At the a mean-field microkinetic model on optB88-vdW//rev-vdW-DF2 (worse than guessing on published processes) level, thermal ALD of Ru on Ru(0001) from Ru(tmm)(CO)3, then NH3, then H2 (doses: 10 Pa for 2 s then 100 Pa for 10 s then 100 Pa for 10 s, with 5 s purges, tmm: trimethylenemethane) (remark: this model missed its lab check; the model has no sink for the precursor's carbon, so any that stays limits growth; self-limited growth, with solid C favoured; not yet steady) shows a net areal density of Ru atoms added per cycle at 100 °C of 0.16 atoms/nm².